Calculated properties

compound	case	functional	remark	Zn 1s binding energy shift in the initial-state approximation, relative to the Zn mean in the pristine film [eV]	Zn 1s binding energy shift in the initial-state approximation, relative to the same atom without the defect [eV]
amorphous In-Ga-Zn oxide (In:Ga:Zn = 1:3:6)	Zn atom (bonded to 4 O; 2.13 Å from the defect) at an O vacancy (charge +2; the missing O was bonded to 1 Ga and 3 Zn; nearest metals Zn at 2.0 Å, Zn at 2.1 Å, Zn at 2.1 Å, Ga at 2.5 Å and Zn at 3.2 Å)	r²SCAN	not checked against measurements; a learned potential made the glass; without the cell's charged background, about 0.2 eV higher per unit of positive charge; with the core hole its sign may differ	0.50	0.11